First-principles data

PBEsol+DMFT gives a (10$\bar{1}$0)-oriented surface of ReB2-type RuB$_{2}$ (7.5 Å thin film) a largest lasting moment of a d shell in the paramagnet of 0.189 μB, a largest instantaneous moment of a d shell of 1.528 μB and a mass enhancement of the quasiparticles of 1.172.
MS1 predicts that a neutral lead interstitial in PbSn$_{3}$S$_{4}$ (lead tin sulfide) (Pm) (32-atom host supercell) has a theoretical widest gap near the Fermi level of 0.651 eV and a theoretical gap between filled and empty levels of 0.000 eV.
HSE06 gives lutetium on the barium site in Na$_{3}$Ba$_{3}$SbBi$_{2}$ (P31m) (substitution level 1/9) (remark: doubtful: the moment doesn't fit the electron count, so bands are partly filled on this k-mesh) a theoretical widest gap near the Fermi level of 0.883 eV, a theoretical gap between filled and empty levels of 0.000 eV, a net spin moment of the cell of 0.750 μB and a largest spin moment on one atom of 0.129 μB.
HSE06 predicts that a neutral C vacancy (next to 2 Si and 2 W) in WTi2SiC4 (Pm) (32-atom cell) has a density of states within about 0.4 eV of the Fermi level of 0.251 states/eV per atom.
rVV10 gives a neutral sulfur-on-selenium antisite (site 3 of 3) in HgZn$_{5}$S$_{3}$Se$_{3}$ (Pm) (24-atom host supercell) a theoretical widest gap near the Fermi level of 0.844 eV and a theoretical gap between filled and empty levels of 0.844 eV.
HSE06 predicts that a thin (110)-oriented layer of Zr-Ag compound ZrAg$_{4}$ (slab thickness ca. 14 Å, Miller indices {210} in the underlying cubic lattice, Zn substitution at the outermost Ag positions) has a theoretical band gap of 0.00 eV.
HISS predicts that Cu$_{5}$Ge (copper germanide) (Cmmm) has a density of states within about 0.2 eV of the Fermi level of 0.233 states/eV per atom.
r2SCAN+D3(BJ)-ATM predicts that Cu$_{2}$ZnSnO$_{4}$ (copper zinc tin oxide) (Pmm2) has a density of states within about 0.4 eV of the Fermi level of 0.133 states/eV per atom, a spin polarisation near the Fermi level of 0.62 % and a largest spin moment on one atom of 0.629 μB.